r2SCAN+rVV10 predicts that In adatom on freestanding monolayer 1T-PtSe₂ has a ground-state charge for electron chemical potential at midgap of 1 e.
DFT-HSE06 gives titanium adatom on a free-standing trigonal-prismatic (2H) MoSe₂ monolayer a ground-state charge for electron chemical potential at midgap of 0.00 e, a q_max (stable charge states) of 2 e and a lower limit of the stable charge-state range of 0.00 e.
r2SCAN+rVV10 predicts that the W_Se defect in freestanding single-layer 2H-WSe₂ at +4% biaxial strain has a ground-state charge for electron chemical potential at midgap of 0.00 e.
DFT-HSE06 predicts that potassium adatom on a free-standing trigonal-prismatic (2H) MoS₂ monolayer has a ground-state charge for electron chemical potential at midgap of 1 e, a q_max (stable charge states) of 1 e and a lower limit of the stable charge-state range of 0.00 e.
dielectric-dependent range-separated hybrid r2SCAN gives Au substitutional at the Mo site of freestanding single-layer 2H-MoTe₂ a ground-state charge for electron chemical potential at midgap of 0.00 e, a q_max (stable charge states) of 1 e and a lower limit of the stable charge-state range of -1 e.
dielectric-dependent range-separated hybrid r2SCAN gives 1T-ZrS₂ (monolayer, free-standing), defect: V_Zr a ground-state charge for electron chemical potential at midgap of 0.00 e, a q_max (stable charge states) of 2 e and a lower limit of the stable charge-state range of -2 e.
DFT-HSE06 predicts that P_S substitutional impurity in free-standing monolayer GeS with a puckered honeycomb lattice has a ground-state charge for electron chemical potential at midgap of -1 e, a q_max (stable charge states) of 1 e and a lower limit of the stable charge-state range of -1 e.
dielectric-dependent range-separated hybrid r2SCAN predicts that a vacancy of B in free-standing monolayer h-BN has a ground-state charge for electron chemical potential at midgap of -1 e, a q_max (stable charge states) of 0.00 e and a lower limit of the stable charge-state range of -2 e.
r2SCAN+rVV10 gives a vanadium substituent on the S sublattice of unsupported monolayer 2H-WS₂ a ground-state charge for electron chemical potential at midgap of 0.00 e.
DFT-HSE06 gives P_Te defect in a free-standing GaTe monolayer a ground-state charge for electron chemical potential at midgap of -1 e, a q_max (stable charge states) of 0.00 e and a lower limit of the stable charge-state range of -1 e.
r2SCAN+rVV10 gives a vacancy of W in free-standing monolayer 2H-WTe2 a ground-state charge for electron chemical potential at midgap of 0.00 e.
rev-vdW-DF2 gives substitutional Te on the Se site in freestanding 1T-ZrSe₂ monolayer a ground-state charge for electron chemical potential at midgap of 0.00 e.
dielectric-dependent range-separated hybrid r2SCAN gives S_Ti defect in a free-standing TiS₃ monolayer a ground-state charge for electron chemical potential at midgap of 0.00 e, a q_max (stable charge states) of 1 e and a lower limit of the stable charge-state range of 0.00 e.
rev-vdW-DF2 predicts that Re on W's site in free-standing monolayer WSi2N4 has a ground-state charge for electron chemical potential at midgap of 1 e.
DFT-HSE06 gives an adatom of Sb on free-standing pentagonal monolayer PdSe₂ a ground-state charge for electron chemical potential at midgap of 0.00 e, a q_max (stable charge states) of 1 e and a lower limit of the stable charge-state range of -1 e.
DFT-HSE06 predicts that substitutional Ni on the Hf site in freestanding 1T-HfS₂ monolayer has a ground-state charge for electron chemical potential at midgap of -1 e, a q_max (stable charge states) of 1 e and a lower limit of the stable charge-state range of -2 e.